Calculated properties

At the CCSD(T)//ωB97X-D3(BJ) level, gaseous P(SMe)3 (name: tris(methanethiolato)phosphine) (remark: not checked against measurements) shows an ionisation energy (vertical) of 8.39 eV, an adiabatic ionisation potential (AIP) of 7.84 eV, an AEA of 0.16 eV and a VDE (anion) of 1.54 eV.